PBEsol predicts that interstitial N at the Σ3 (111)[1-10] symmetric tilt grain boundary in fluorite NiSi2 (one solute per 0.88 nm² of boundary area) (remark: not checked against measurements) has a Rice-Wang ΔW_sep per solute, most favorable free-surface site on either side of the fracture (< 0 embrittling) of 0.22 eV.